Simulation summary

Ag2PdSnF8 (P-1) was studied in HSEsol, where its calculated direct band gap equals 2.753 eV.

rhombohedral CsPbAs(010) (R3m) (15.3 Å thin film) was studied in DFT (LDA), where its calculated direct band gap equals 0.631 eV.